Calculated properties

Tl2SrCaCl6 [R3]; r²SCAN+rVV10 shifted to the HSE06 gap; n⊥c (λ = 589 nm) 1.84; nc(589 nm) 1.82